Computed values

DFT (LDA) gives ordered Ge₁.₅Si₁.₅N₄ [C2] (+2.4% [001] uniaxial strain) (remark: doubtful) a harmonic average of the effective mass of holes over crystal directions of 1.361 mₑ.

DFT (LDA) predicts that orthorhombic magnesium germanium nitride [Pna2₁] has a harmonic average of the effective mass of holes over crystal directions of 0.588 mₑ.

DFT-PBEsol gives ordered Mg₀.₄Zn₀.₆O [Imm2] (biaxially strained by +1% in the (010) plane) a harmonic average of the effective mass of holes over crystal directions of 1.172 mₑ, an elastic strain energy of 1.522 meV per atom and a ⟨σ_∥⟩ (tension positive) of 2.229 GPa.

DFT-PBEsol gives LuInGa₂O₆ [P3̄m1] (constrained to the ScInGa₂O₆ lattice) (remark: doubtful) a harmonic average of the effective mass of holes over crystal directions of 2.573 mₑ.